| crystal | symmetry | functional | bulk modulus [GPa] |
|---|---|---|---|
| Mg5AgZn2 | I4/mcm | PBEsol | 51 |